First-principles data

Q: What does ωB97M-V//PBE0-D3(BJ) give for the gas-phase reaction BBr3 + HF → BFBr2 + HBr?
A: The reaction enthalpy change, ΔH_rxn (298 K) is -71.8 kJ mol⁻¹, the reaction Gibbs energy, Δ_rG, at T = 298 K and p = 1 bar is -75 kJ mol⁻¹, the reaction Gibbs energy, Δ_rG, at T = 500 K and p = 1 bar is -78 kJ mol⁻¹ and the reaction Gibbs energy, Δ_rG, at T = 700 K and p = 1 bar is -80 kJ mol⁻¹.

Task: estimate the optB88-vdW//PBE0-D3(BJ) result for the gas-phase reaction Al(Me-amd)(C2H5)2 → AlH(Me-amd)(C2H5) + C2H4 (Me-amd: N,N'-dimethylacetamidinate) (remark: the same calculation in ωB97M-V missed its lab check).
Answer: molar enthalpy of reaction at 298 K 111.4 kJ mol⁻¹

Q: What does ωB97M-V//PBE0-D3(BJ) give for the gas-phase reaction CH3CH(CH3)NC(CH3)NC(CH3)CH3 → CH3C(CH3)NC(CH3)NH + CH3CHCH2 (remark: not checked against measurements)?
A: The molar enthalpy of reaction at 298 K is 81.1 kJ mol⁻¹.

Q: What does CCSD(T)//ωB97X-D3(BJ) give for the gas-phase conversion of RuOF4 to RuO(NH2NH)F3 via protonolysis by N2H4 with release of HF (remark: the same calculation in ωB97M-V missed its lab check on transition metals' reaction enthalpies)?
A: The enthalpy change from reactants to products at 298 K is -151.4 kJ mol⁻¹.

Task: estimate the PW6B95-D3(BJ)//ωB97X-D3(BJ) result for the gas-phase oxidative addition CoCp(CO) + SiH2Cl2 → Co(SiH2Cl)CpCl(CO) (remark: the same calculation in ωB97M-V missed its lab check on transition metals' reaction enthalpies).
Answer: enthalpy change from reactants to products at 298 K -32.9 kJ mol⁻¹

Q: What does PBE0-D3(BJ)//ωB97X-D3(BJ) give for the gas-phase reaction HfCpCl3 + Si(CH3)(OSiH3)3 → Hf(CH3)Cl3 + Si(OSiH3)3(cyclo[CHCHCHCHCH]) (second reactant: a molecular model of a methyl; surface modeled: a low-k organosilicate) (remark: not checked against measurements)?
A: The enthalpy change from reactants to products at 298 K is 178.6 kJ mol⁻¹.

Task: estimate the CCSD(T)//PBE0-D3(BJ) result for the gas-phase reaction AlMe3 + H2S → AlMe2(SH) + CH4 (remark: not checked against measurements).
Answer: reaction enthalpy change, ΔH_rxn (298 K) -122.7 kJ mol⁻¹

Q: What does PW6B95-D3(BJ)//ωB97X-D3(BJ) give for gas-phase ligand exchange between RhCl(CO)2 and AlH(CH3)2 to form RhH(CO)2 and Al(CH3)2Cl (remark: not checked against measurements)?
A: The enthalpy change from reactants to products at 298 K is -88.7 kJ mol⁻¹.